orthorhombic BaSrZn2 intermetallic (Pmc21) / r2SCAN / states at the Fermi level per eV per atom of its element (Ba 5d): 0.60 / states at the Fermi level per eV per atom of its element (Sr 4d): 0.39 / states at the Fermi level per eV per atom of its element (Zn 3d): 0.003
Ca8ZnIn2 (Immm) / r2SCAN / plasma frequency: 1.68 eV / rms Fermi velocity: 2.94 ×10⁵ m/s / resistivity times mean free path: 57.0 ×10⁻¹⁶ Ω m² / lowest plasma frequency: 1.42 eV / highest plasma frequency: 2.02 eV / resistivity times mean free path along best axis: 41.3 ×10⁻¹⁶ Ω m²
tetragonal cesium chromium hydride Cs2CrH5 (P4/mmm) / r2SCAN+SOC / magnetic anisotropy constant: -0.030 MJ/m³ / magnetic anisotropy energy: -0.031 meV per magnetic atom
rhombohedral vanadium rhodium germanide VRh4Ge2 (R-3m) / r2SCAN+SOC / orbital moments (spins along [0.50 1 −0.26], V): 0.000 μB / orbital moments (spins along a, V): -0.012 μB
chalcopyrite InAgSe2, based on the r²SCAN-rVV10 crystal structure / G0W0 from HSE06 / calculated band gap: 1.37 eV; vs experiment: band gap 1.18 eV
Bi6Cu3S10I (Pnma), on the r2SCAN structure / G0W0 from HSE06 / calculated band gap: 1.47 eV
bixbyite In2O3, hafnium dopant on an indium site, 24d site (0.28, 0, 0.25) / r2SCAN with HSE06 band edges (remark: further charges may be stable; Its formation energy is below zero at every Fermi level, so either the crystal takes up this defect in bulk, or a competing phase that would limit it isn't listed) / transition level above valence band (+1/0): 2.57 eV
tetragonal gallium aluminum antimonide GaAlSb2 (P-4m2), antimony-on-gallium antisite / r2SCAN+rVV10 with HSE06 band edges / transition level above valence band (+2/+1): 0.24 eV / transition level below conduction band (+2/+1): 0.86 eV
monoclinic barium vanadium oxide Ba5V5O14 (C2/m) / HSE06 / calculated band gap: 0.99 eV
trigonal silver scandium selenide AgScSe2 (P-3m1), fluorine dopant on a selenium site / HSE06 / transition level above valence band (+1/-1): 1.34 eV / transition level below conduction band (+1/-1): 0.18 eV
trigonal Sc4Ir2Cu3 intermetallic (P-3m1), Ir-193 Moessbauer spectrometry / r2SCAN / quadrupole splitting (Ir): -3.21 mm/s / field gradient Vzz (Ir): -20.8 ×10²¹ V/m² / field gradient's asymmetry (Ir): 0.00
tetragonal Ti2CoPt intermetallic (P4/mmm) / r2SCAN+SOC / orbital moments (spins along [110], Ti): 0.005 μB / orbital moments (spins along [110], Co): 0.044 μB / orbital moments (spins along [110], Pt): 0.026 μB
orthorhombic SnAg2TeS2 (Imm2), antimony dopant on a tin site / HSE06 / transition level above valence band (+1/0): 0.46 eV / transition level below conduction band (+1/0): 0.48 eV / transition level above valence band (0/-1): 0.93 eV / transition level below conduction band (0/-1): 0.01 eV
NaLa(SO4)2 (P-1), electrons / HSE06+SOC (remark: The electrons are so heavy that they may hop rather than move in bands, which the calculation assumes) / highest power factor over relaxation time (300 K): 2.2 ×10¹⁰ W/(m K² s) / highest power factor over relaxation time (600 K): 1.6 ×10¹⁰ W/(m K² s) / highest power factor over relaxation time (900 K): 1.3 ×10¹⁰ W/(m K² s)
tetragonal barium manganese arsenide BaMn2As2 (I4/mmm) / r2SCAN / Neel temperature: 423 K / mean field temperature: 995 K / magnon bandwidth: 115 meV / slowest magnon speed: 30 km/s; vs experiment: Néel temperature 625 K (ThCr2Si2 type)
trigonal Zr2Co3CuAl2 intermetallic (P3m1) / r2SCAN+SOC / magnetic anisotropy constant: 0.082 MJ/m³ / magnetic anisotropy energy: 0.020 meV per magnetic atom
ZnSnAsP (Cc) / r2SCAN / rms displacement along one axis at 298 K (Zn): 0.105 Å / rms displacement along one axis at 298 K (Sn): 0.090 Å / rms displacement along one axis at 298 K (As): 0.090 Å / rms displacement along one axis at 298 K (P): 0.090 Å
tetragonal CdTl2GeTe4 (I-42m) / r2SCAN+rVV10 / rms displacement at 298 K (Tl, c): 0.183 Å / rms displacement at 298 K (Tl, perpendicular to c): 0.206 Å / rms displacement at 298 K (Cd, c): 0.113 Å / rms displacement at 298 K (Cd, perpendicular to c): 0.180 Å / rms displacement at 298 K (Ge, c): 0.106 Å / rms displacement at 298 K (Ge, perpendicular to c): 0.130 Å
tetragonal indium aluminum antimonide InAlSb2 (I-42d), cerium dopant on an indium site, defect formation energy minimized over growth conditions / r2SCAN+rVV10 with HSE06 band edges / formation energy with Fermi level at valence band top (charge -1): 3.59 eV
tetragonal Al2SnB2O6F2 (I41/amd), boron vacancy, defect formation energy minimized over growth conditions / r2SCAN with HSE06 band edges / formation energy with Fermi level in mid gap: 5.69 eV
tetragonal Ti2Nb5 intermetallic (I4/mmm) / r2SCAN+SOC / magnetic anisotropy constant: 0.0034 MJ/m³ / magnetic anisotropy energy: 0.0013 meV per magnetic atom
film of iron disulfide (100) on AlInP2(001) [zincblende (100)] / r2SCAN+rVV10 / work of separation: 1.55 J/m² / interface dipole: -0.01 eV
trigonal RhBiTeO6 (P-31c) / GW (G0W0 from r2SCAN) / calculated least direct gap: 2.63 eV / calculated band gap with spin-orbit coupling: 2.36 eV / calculated least direct gap with spin-orbit coupling: 2.43 eV
BaSr2Pt2 (P4/mbm) / r2SCAN / field gradient Vzz (Pt): -19.0 ×10²¹ V/m² / field gradient's asymmetry (Pt): 0.95